Calculated properties

A free-standing 1.86 nm thick (111) film of Cu in Fm-3m (9 atomic layers) was studied in RPBE on rescaled r2SCAN geometries, where its N(E_F) equals 0.324 states/(eV atom).

Within r2SCAN on PBEsol geometries, randomly placed Rh vacancies in RhAl in Pm-3m (6.1 per 100 lattice sites, or 12% of the Rh sites) is found to have a N(E_F) of 0.23 states/(eV atom).

A free-standing 0.44 nm diameter [110] nanowire of RhSi in P213 (8 atoms per repeat, as Rh4Si4) was studied in DFT-r2SCAN (remark: partly reconstructed from the ideal cut), where its N(E_F) equals 0.806 states/(eV atom).

Within DFT-r2SCAN, a freestanding 1.37-nm-thick (111)-oriented thin film of Mo in Im-3m (15 monolayers) is found to have a N(E_F) of 0.731 states/(eV atom).